First-principles data

Rb2CdO2 (space group P2/c)
functional: r2SCAN meta-GGA
theoretical band gap: 1.75 eV

Pd2SiSb (space group P21/m)
functional: r2SCAN meta-GGA
formation enthalpy: -0.40 eV/atom

GaAs<sub>3</sub>O<sub>9</sub>(010) surface (space group Cc, No. 9)
functional: r2SCAN meta-GGA
surface energy σ: 1.06 J/m^2

AgCu<sub>5</sub>Ge<sub>5</sub>BO<sub>18</sub> (space group P1, No. 1)
functional: r2SCAN+U
remark: the magnetic order is undecided
site magnetic moment (max.): 0.70 μ_B
net magnetization: 0.02 T
energy gain of the FM state over the most stable alternative spin configuration: -18 meV per magnetic atom

BiRhO3 (space group Cmcm), (011) surface
functional: r2SCAN meta-GGA
surface energy σ: 1.07 J/m^2

Y3In2 (space group P4/mbm)
functional: r2SCAN meta-GGA
formation enthalpy: -0.54 eV/atom

MoO3 (space group P21)
functional: r2SCAN meta-GGA
D<sub>calc</sub>: 4.10 g/cm^3
formation energy ΔE<sub>cp</sub> relative to the most competing phases: 15 meV atom⁻¹
crystal binding energy relative to isolated atoms: 5.59 eV/atom
measured: MoO3 (Pnma): density = 4.69 g/cm³ (298 K); MoO3 (rhombic, Pnma): cohesive energy = 5.5367 eV per atom (0 K)

YB (space group R-3m, No. 166)
functional: r2SCAN+D4
K<sub>0</sub>: 84 GPa